CoRh2Zn [P4/mmm] by r2SCAN -> B_0 209 GPa
Cl6InLiNa2 [R3] by TASK (remark: doubtful) -> directional harmonic mean hole mass ⟨1/m_h*⟩⁻¹ 5.014 m₀
AlLaZn [Imm2] by PET-OMat-S (machine-learned potential) -> formation enthalpy -0.45 eV/atom
B20 GeRu [P213], (111) in-plane biaxial strain of +1.5% by r2SCAN -> lattice constant a 4.889 Å, density 9.875 g cm⁻³, mean distance to the closest neighbouring atom 2.457 Å, min. Ru–1NN distance 2.434 Å, largest Ru–ligand distance in the first coordination shell 3.017 Å, perpendicular strain ε_⊥ along the (111) normal -0.847 % [expt.: unstrained GeRu (cubic, P213): a = 4.85 Å]
GeLi2PbS4 [I-42m] by PBEsol -> volume 20.3 A^3/atom
AuKRbSb [P21/m] by PET-OMAD-S (machine-learned potential) -> wavenumber of the lowest-lying optical phonon at the Brillouin zone centre (negative if imaginary) 25.22 cm-1
CuS3SrY [Cmcm] by SCAN (remark: doubtful: it includes the strain energy of another functional's geometry) -> formation enthalpy -1.99 eV/atom
GeSi3 [P3m1], at 8 GPa by LDA -> computed energy band gap 0.16 eV
GeSc2Te4 [R-3m] by LDA (remark: without LO-TO splitting) -> highest Γ-point phonon frequency 251 cm-1
NbO4Y [P2/c], [100] axis strained uniaxially by -2.4% by CHGNet 0.3.0 (machine-learned potential) -> wavenumber of the lowest-lying optical phonon at the Brillouin zone centre (negative if imaginary) 110.7 cm-1
BeCd2Te4Zn [R3m] by r2SCAN -> computed energy band gap 1.54 eV
In2N4SnZn [I-4] by PBEsol -> volume 14.4 A^3/atom
P2TaV [P-3m1] by r2SCAN-L -> density of electronic states g(E) within roughly 0.2 eV on either side of the Fermi level 0.566 states/eV per atom, average band velocity magnitude at E_F 2.656 10⁵ m/s
FeIr2Rh [I-4m2] by r2SCAN -> wavenumber of the lowest-lying optical phonon at the Brillouin zone centre (negative if imaginary) 131.2 cm-1
AlTiW2 [P42/mmc] by PET-OMAD-S (machine-learned potential) -> B_0 194 GPa
TiGeS2Se2 [P-3m1] by r2SCAN+rVV10 -> B_0 39 GPa